Formula  Space group  System  Theory  Remark  Result
M'-O4TaY  P2/c  uniaxially strained by +2% along [010], zero transverse strain  DFT-PBEsol  -  hole effective mass (harmonic mean over directions) 2.529 m_e
Li2Mg2O5Pb2  P-3m1  same cell size and shape as Li2Ba2Mg2O5  DFT-PBE  doubtful  hole effective mass (harmonic mean over directions) 0.723 m_e
Na2NbO6Ta  R3  sheared by +1.5% between the [1-100] and [0001] axes  DFT-PBEsol  doubtful: the k-points may have missed a band edge, or a crossing of bands  hole effective mass (harmonic mean over directions) 2.540 m_e
GeMg4O8Si  F-43m  -  PBEsol+U  -  hole effective mass (harmonic mean over directions) 2.089 m_e
Li4ZrTiSi2O10  P4mm  +1.2% biaxial strain in the (001) plane  PW91+U  -  hole effective mass (harmonic mean over directions) 1.538 m_e
GeSi9  R3m  -  DFT-PBEsol  -  hole effective mass (harmonic mean over directions) 0.200 m_e
Nb2O10TaV  Pm  at p = 8 GPa  DFT-PBEsol  -  hole effective mass (harmonic mean over directions) 2.331 m_e
Ga3AlN4  P3m1  +1% biaxial strain in the (0001) plane  DFT-PBEsol  -  hole effective mass (harmonic mean over directions) 0.488 m_e
CdHgZn2Te4  I-4  -  PBE+D3(BJ)  -  hole effective mass (harmonic mean over directions) 0.117 m_e
CaGa2S4  Cccm  [100] axis strained uniaxially by -0.75%  DFT-PBEsol  doubtful  hole effective mass (harmonic mean over directions) 0.713 m_e
BrGeI2Rb  Cm  [001] axis strained uniaxially by +2.4%  DFT-PBE  -  hole effective mass (harmonic mean over directions) 0.367 m_e; E_strained − E_unstrained 0.789 meV per atom; σ_uniaxial (tensile > 0) 0.228 GPa
BeS2SeZn2  P3m1  -  DFT-PBEsol  -  hole effective mass (harmonic mean over directions) 0.352 m_e
P4O3S3  C2  -  PBE+D3  doubtful  hole effective mass (harmonic mean over directions) 1.298 m_e
O3W  P2_1/c  -  DFT-PBEsol  doubtful  hole effective mass (harmonic mean over directions) 2.189 m_e
GeO4Zr  P-4m2  at p = 12 GPa  DFT-PBE  doubtful  hole effective mass (harmonic mean over directions) 2.080 m_e
Ge2SbScTe5  P3m1  -  DFT (LDA)  -  hole effective mass (harmonic mean over directions) 0.110 m_e
O4SiSn  P321  same cell size and shape as GeSiO4  DFT-PBEsol  -  hole effective mass (harmonic mean over directions) 1.157 m_e
HgS2Se2Zn3  Amm2  -  WC  -  hole effective mass (harmonic mean over directions) 0.212 m_e
Ge4SSe3  Pm  +1% (001) biaxial strain  GLLB-SC  doubtful  hole effective mass (harmonic mean over directions) 0.534 m_e
P2Se5  Fdd2  +2.4% (100) biaxial strain  optB88-vdW  doubtful: the gap is so narrow that the bands may be inverted  hole effective mass (harmonic mean over directions) 0.930 m_e
P4Si3  P31c  -  DFT-PBEsol  -  hole effective mass (harmonic mean over directions) 1.408 m_e; Hill-averaged shear modulus G_H 34.10 GPa; VRH Young's modulus 87.04 GPa; c11 116.3 GPa; c12 44.91 GPa
C8Si7Sn  R3m  +1% (0001) biaxial strain  DFT-PBE  -  hole effective mass (harmonic mean over directions) 0.626 m_e; E_strained − E_unstrained 3.464 meV per atom; average of the two in-plane principal stresses (tension taken as positive) 4.954 GPa
Ba2NbO6Sc  P4/mmm  [110] axis strained uniaxially by +1%  DFT-PBEsol  doubtful  hole effective mass (harmonic mean over directions) 1.623 m_e
Al2LaLuO6  I-42m  -2% (001) biaxial strain  DFT-PBEsol  -  hole effective mass (harmonic mean over directions) 0.909 m_e; E_strained − E_unstrained 9.773 meV per atom; average of the two in-plane principal stresses (tension taken as positive) -7.620 GPa